{"compound": "Sc-Hf-Ir compound Sc₂HfIr₂", "space_group": "P3̄m1", "method": "DFT-HSE06", "calculated band gap [eV]": 0.00}